Calculated properties

HSE06 gives As on Ga's site with added H near the interface of Al2O3 on As-terminated In0.5Ga0.5As(001) (2.3 Å below the upper Al2O3/As-terminated In0.5Ga0.5As(001) interface (interface 1), in the In0.5Ga0.5As) (remark: one site in one model; one charge is only metastable; this method missed its lab check) a (+1/0) charge transition level above the VBM of In0.5Ga0.5As of 0.94 eV and a (+1/-1) charge transition level above the VBM of In0.5Ga0.5As of 0.72 eV.